Ti$_2$Mn$_3$Si$_4$ in Cmce
functional: r2SCAN
net moment: 0.42 μB/atom

MnGa2MoO6 in C2/c
functional: r2SCAN+U
net moment: 0.00 μB/atom

Ti$_2$VAl in P4/mmm
functional: r2SCAN
net moment: 0.00 μB/atom

Li2MnPuSe4 in P2/m
functional: r2SCAN
net moment: 1.12 μB/atom

rhombohedral TiLi6I8 in R-3m
functional: r2SCAN+U+rVV10
net moment: 0.00 μB/atom

FeRh$_3$Pt$_2$ in P4/mmm
functional: r2SCAN
net moment: 0.20 μB/atom

Rb2Ce2Fe4O9 in Cmmm
functional: r2SCAN+U
net moment: 0.00 μB/atom

Tl$_3$PaU$_2$Te$_6$ in C2/m
functional: r2SCAN+rVV10
net moment: 0.00 μB/atom